Simulation summary

An In atom (bonded to 5 O and 1 H; to 6 O without the defect; 2.07 Å from the defect) at an O vacancy holding two H (charge +2; as one H on metal and a hydroxyl; the missing O was bonded to 3 In and 1 Zn; nearest metals Zn at 1.8 Å, In at 2.1 Å, In at 2.4 Å, In at 2.4 Å and Ga at 3.8 Å) in a-In–Ga–Zn–O with cation ratio In:Ga:Zn = 2:1:1 was studied in r2SCAN (remark: not checked against measurements; a learned potential made the glass; without the cell's charged background, about 0.2 eV higher per unit of positive charge; with the core hole its sign may differ), where its initial-state In 1s binding-energy shift (relative to its element's mean in the defect-free film) equals 0.56 eV and its initial-state In 1s binding-energy shift (relative to the same atom without the defect) equals 0.60 eV.
An In atom (bonded to 5 O and 1 H; to 6 O without the defect; 1.93 Å from the defect) at an O vacancy holding one H (charge -1; as H on metal; the missing O was bonded to 2 In, 1 Ga and 1 Zn; nearest metals Zn at 1.7 Å, Ga at 1.7 Å, In at 2.0 Å, In at 2.3 Å and Zn at 3.2 Å) in amorphous InGaZnO4 quenched at 3 K/ps was studied in r2SCAN (remark: not checked against measurements; a learned potential made the glass; it may ionize in a larger cell; metals trap two of the electrons, and in HSE06 such forms are almost never as stable as charge +1; without the cell's charged background, about 0.2 eV higher per unit of positive charge; with the core hole its sign may differ), where its initial-state In 1s binding-energy shift (relative to its element's mean in the defect-free film) equals -0.37 eV and its initial-state In 1s binding-energy shift (relative to the same atom without the defect) equals -0.53 eV.
An In atom (bonded to 6 O; 3.90 Å from the defect) at interstitial H (charge -1; as H on metal; nearest metals Ga at 1.5 Å, Ga at 3.0 Å, In at 3.0 Å, Ga at 3.1 Å and Ga at 3.2 Å) in amorphous indium-gallium oxide (3:1 In:Ga) was studied in r2SCAN (remark: not checked against measurements; a learned potential made the glass; usually not the lowest form at this charge; without the cell's charged background, about 0.2 eV higher per unit of positive charge; with the core hole its sign may differ), where its initial-state In 1s binding-energy shift (relative to its element's mean in the defect-free film) equals -0.23 eV and its initial-state In 1s binding-energy shift (relative to the same atom without the defect) equals -0.21 eV.
An In atom (bonded to 6 O; 3.00 Å from the defect) at interstitial H (charge -1; as a hydroxyl; nearest metals Zn at 2.4 Å, Zn at 2.4 Å, Zn at 2.5 Å, In at 2.7 Å and In at 3.0 Å) in amorphous indium-zinc oxide (1:1 In:Zn) was studied in r2SCAN (remark: not checked against measurements; a learned potential made the glass; it may ionize in a larger cell; metals trap two of the electrons, and in HSE06 such forms are almost never as stable as charge +1; without the cell's charged background, about 0.2 eV higher per unit of positive charge; with the core hole its sign may differ), where its initial-state In 1s binding-energy shift (relative to its element's mean in the defect-free film) equals -0.40 eV and its initial-state In 1s binding-energy shift (relative to the same atom without the defect) equals -0.15 eV.